Within r2SCAN, a neutral K-site vacancy (V_K) (11-fold site) in orthorhombic K7NbAs4 in Pmn21, no. 31 (24-atom simulation cell, with respect to the elemental phases) is found to have a ΔEf of 1.40 eV.
Within r²SCAN+D3(BJ), a neutral Ga-site vacancy (V_Ga) (site 4 of 4) in trigonal InGa2AlSe4 in P3m1, no. 156 (48-atom simulation cell, with respect to the elemental phases) is found to have a ΔEf of 2.66 eV.
A neutral Ba-site vacancy (V_Ba) in tetragonal Ba2Ag4SnGe3 in P-4m2, no. 115 (30-atom simulation cell, with respect to the elemental phases) was studied in PBEsol, where its ΔEf equals 3.81 eV.
Within r²SCAN+D3(BJ), a neutral Mo-on-W antisite (next to 6 S) in WMoS2Se2 in P-6m2 (36-atom cell, from the pure elements) is found to have a ΔEf of -0.24 eV.
Within GAM, a neutral Ag-on-Zn antisite defect (Ag_Zn) (site 1 of 2) in tetragonal Ag12Zn3Ga in P4/mmm, no. 123 (32-atom simulation cell, with respect to the elemental phases) (remark: doubtful: it includes the strain energy of another functional's geometry) is found to have a ΔEf of 0.23 eV.
Within r2SCAN, a neutral Si-on-Ge antisite defect (Si_Ge) (site 5 of 12) in monoclinic ordered Ge0.75Si0.25 in Cm, no. 8 (64-atom simulation cell, Si-rich chemical potentials) is found to have a ΔEf of 0.04 eV.
A neutral Rh-site vacancy (V_Rh) in rhombohedral Ca2IrRh3 in R-3m, no. 166 (24-atom simulation cell, with respect to the elemental phases) was studied in PBEsol, where its ΔEf equals 1.54 eV.
Within r2SCAN, neutral O at an interstitial site (O_i) in tetragonal Sr8BiSb5 in I-4, no. 82 (28-atom simulation cell, with respect to the elemental phases) (remark: doubtful: a reported test of magnetic order or of stability may not show what is said of it) is found to have a ΔEf of -2.88 eV.
A neutral Se-site vacancy (V_Se) (2-fold site) in monoclinic InGaSe3 in C2/m, no. 12 (30-atom simulation cell, with respect to the elemental phases) was studied in HSE06+D3(BJ) (remark: doubtful: it includes the strain energy of another functional's geometry), where its ΔEf equals 2.64 eV.
Within r²SCAN+SOC, a neutral Tc vacancy in TcF2Cl2 in Cmmm (30-atom cell, from the pure elements) (remark: doubtful: it includes the strain energy of another functional's geometry) is found to have a ΔEf of 6.44 eV.
A neutral Hg-on-Cd antisite defect (Hg_Cd) (site 3 of 3) in monoclinic Cd3HgSe2Te2 in Pm, no. 6 (32-atom simulation cell, with respect to the elemental phases) was studied in PBEsol, where its ΔEf equals 0.54 eV.
A neutral Pd-site vacancy (V_Pd) (next to 3 Au and 9 Pd) in monoclinic ZrPd6Au2 in C2/m, no. 12 (36-atom simulation cell, with respect to the elemental phases) was studied in BEEF-vdW (remark: doubtful: it includes the strain energy of another functional's geometry), where its ΔEf equals 1.07 eV.
A neutral Br-on-S antisite defect (Br_S) (3-fold site) in monoclinic MgMnBi2S4Br2 in C2/m, no. 12 (30-atom simulation cell, with respect to the elemental phases) was studied in HSE06 (remark: not the ground state; doubtful: it includes the strain energy of another functional's geometry), where its ΔEf equals 0.86 eV.
A neutral Pt-site vacancy (V_Pt) (site 3 of 3) in trigonal SnPt3SSe7 in P3m1, no. 156 (48-atom simulation cell, with respect to the elemental phases) was studied in LDA (remark: doubtful: it includes the strain energy of another functional's geometry), where its ΔEf equals 3.08 eV.
A neutral Cl interstitial (Cl_i) in trigonal KCdBiCl6 in P312, no. 149 (27-atom simulation cell, with respect to the elemental phases) was studied in r2SCAN, where its ΔEf equals 0.80 eV.
Within PET-OMat-S (machine-learned potential), a neutral Pt-on-Mg antisite defect (Pt_Mg) in L12 MgPt3 (32-atom simulation cell, Pt-rich chemical potentials) is found to have a ΔEf of -0.19 eV.
Within optB86b-vdW, a neutral Al-on-W antisite defect (Al_W) (next to 12 Al) in tetragonal TiW2Al5 in P4/mmm, no. 123 (32-atom simulation cell, with respect to the elemental phases) (remark: doubtful: it includes the strain energy of another functional's geometry) is found to have a ΔEf of 0.30 eV.
A neutral Sr interstitial (Sr_i) in orthorhombic Sr3Pd4Sb4 in Immm, no. 71 (33-atom simulation cell, with respect to the elemental phases) was studied in MS-PBEl (remark: doubtful: it includes the strain energy of another functional's geometry), where its ΔEf equals 1.63 eV.
Within PET-OMat-S (machine-learned potential), a neutral N-site vacancy (V_N) in hexagonal Ta2MoN3 in P-62m, no. 189 (36-atom simulation cell, with respect to the elemental phases) is found to have a ΔEf of 2.56 eV.
Within MACE-MPA-0 (machine-learned potential), a neutral Hg-site vacancy (V_Hg) (site 1 of 3) in trigonal Hg3Zn5S6Se2 in P3m1, no. 156 (48-atom simulation cell, with respect to the elemental phases) is found to have a ΔEf of 1.36 eV.
A neutral Mo-site vacancy (V_Mo) (8-fold site) in orthorhombic TiMo in Pmmn, no. 59 (32-atom simulation cell, Ti-rich chemical potentials) was studied in SevenNet-l3i5 (machine-learned potential), where its ΔEf equals 1.92 eV.
A neutral Al-on-Ag antisite in Co2AgAl2 in R3m (35-atom cell, from the pure elements) was studied in r²SCAN+rVV10 (remark: doubtful: it includes the strain energy of another functional's geometry), where its ΔEf equals -0.82 eV.
Within r2SCAN, a neutral Co-on-Cr antisite defect (Co_Cr) in tetragonal CrCo3 in P4/mmm, no. 123 (32-atom simulation cell, Co-rich chemical potentials) (remark: doubtful) is found to have a ΔEf of -1.16 eV.
Within HSE06, a neutral Si vacancy in Sc2Zn3Si in Fmmm (36-atom cell, from the pure elements) (remark: doubtful: it includes the strain energy of another functional's geometry) is found to have a ΔEf of 2.20 eV.